compound; case; theory; remark; result
a 6-atom Co cluster on Si(111), with one CH3 on each top Si atom; lowest form found, unreacted with the surface; rev-vdW-DF2; "the same calculation in r2SCAN+rVV10 missed its lab check; a larger cell may hold a lower, longer shape; rests on an intact structure that is metastable against reacting with the surface"; "E_f/atom, referenced to the bulk metal 2.29 eV; per-atom atomization energy of the supported cluster, to free atoms and the bare surface 2.88 eV; ΔE of fission into supported clusters of size 4 and 2 -4.64 eV; ΔE of fission into supported clusters of size 3 and 3 -5.17 eV"
a 6-atom Mo cluster on α-cristobalite SiO2(101) with 2.4 OSiMe3 and 2.4 OH per nm²; lowest form found, unreacted with the surface; DFT (PBEsol); "the same calculation in r2SCAN+rVV10 missed its lab check; may include a change of the surface itself; an atom lies within the surface; rests on an intact structure that is metastable against reacting with the surface"; "E_f/atom, referenced to the bulk metal 2.98 eV; per-atom atomization energy of the supported cluster, to free atoms and the bare surface 4.14 eV; ΔE of fission into supported clusters of size 4 and 2 5.39 eV; ΔE of fission into supported clusters of size 3 and 3 7.34 eV"
a 4-atom Mo cluster on bare TiN(111), ending in Ti; lowest form found, unreacted with the surface; RPBE; "the same calculation in r2SCAN+rVV10 missed its lab check; the slab's magnetism may be an artefact"; "E_f/atom, referenced to the bulk metal 0.84 eV; per-atom atomization energy of the supported cluster, to free atoms and the bare surface 4.81 eV; ΔE of fission into supported clusters of size 2 and 2 0.63 eV"